Computed values

Within PET-MAD-S 1.6 (machine-learned potential), Pd2CoTi3Ge3 (No. 38) is found to have a volume of 15 Å³ per atom.